Calculated properties

1. AlGa2Ni3 in Cmmm: r2SCAN meta-GGA shear modulus μ 62 GPa, Young's modulus (Y) 167 GPa
2. Na4RuIr3Ge4 in P-42m: r2SCAN meta-GGA shear modulus μ 31 GPa, Young's modulus (Y) 78 GPa
3. In2Ni2O7 in Fd-3m: r2SCAN meta-GGA shear modulus μ 122 GPa, Young's modulus (Y) 310 GPa
4. Al2LiNaO4 in P2/m: r2SCAN meta-GGA shear modulus μ 106 GPa, Young's modulus (Y) 258 GPa
5. Ni3(O2)4 in R-3: r2SCAN meta-GGA shear modulus μ 82 GPa, Young's modulus (Y) 207 GPa
6. ZnCu2LaSr2Si3 in Cmcm: DFT-LDA shear modulus μ 42 GPa, Young's modulus (Y) 106 GPa
7. HfTa3Co2 in Fmm2: r2SCAN meta-GGA shear modulus μ 62 GPa, Young's modulus (Y) 168 GPa
8. NiMo3Si4 in R3: r2SCAN meta-GGA shear modulus μ 108 GPa, Young's modulus (Y) 276 GPa
9. Ba2Sr2HfZr3O12 in P21/c: r2SCAN meta-GGA shear modulus μ 92 GPa, Young's modulus (Y) 231 GPa
10. Na2Si2O5 in I4/m: r2SCAN meta-GGA shear modulus μ 16 GPa, Young's modulus (Y) 43 GPa; vs lab value: Na2Si2O5 (amorphous): shear modulus 22.9 GPa, Young's modulus 60.3 GPa
11. VO3H in P21/c: r2SCAN+U+rVV10 shear modulus μ 35 GPa, Young's modulus (Y) 82 GPa
12. Hf20CsHTe8 in Pm: r2SCAN+rVV10 shear modulus μ 22 GPa, Young's modulus (Y) 56 GPa
13. Ni3Si in Pm-3m: r2SCAN meta-GGA shear modulus μ 117 GPa, Young's modulus (Y) 303 GPa; vs lab value: Young's modulus 139.3 GPa
14. Lu4Al2O9 in P21/c: r2SCAN meta-GGA shear modulus μ 76 GPa, Young's modulus (Y) 195 GPa
15. Ba2HgSe2 in Cmcm: r2SCAN meta-GGA shear modulus μ 15 GPa, Young's modulus (Y) 37 GPa
16. KMo2(PO4)3 in P212121: r2SCAN+U shear modulus μ 50 GPa, Young's modulus (Y) 129 GPa
17. Hg2Sc6N3S2 in P-3m1: r2SCAN meta-GGA shear modulus μ 64 GPa, Young's modulus (Y) 163 GPa
18. Al7Cu24Sb in Pm-3m: r2SCAN meta-GGA shear modulus μ 53 GPa, Young's modulus (Y) 143 GPa
19. Sr2CoTaO6 in P63/mmc: r2SCAN meta-GGA shear modulus μ 93 GPa, Young's modulus (Y) 236 GPa
20. SrCa3Hf4O12 in R3: r2SCAN meta-GGA shear modulus μ 87 GPa, Young's modulus (Y) 222 GPa
21. GaCsTe2 in I-42d: r2SCAN+rVV10 shear modulus μ 11 GPa, Young's modulus (Y) 28 GPa
22. Ga2Rh3Ti in Cmme: r2SCAN meta-GGA shear modulus μ 90 GPa, Young's modulus (Y) 238 GPa
23. SrAu2Zn9 in I41/amd: r2SCAN meta-GGA shear modulus μ 41 GPa, Young's modulus (Y) 106 GPa
24. FeAl8Mo7O24 in Pm: r2SCAN+U shear modulus μ 63 GPa, Young's modulus (Y) 164 GPa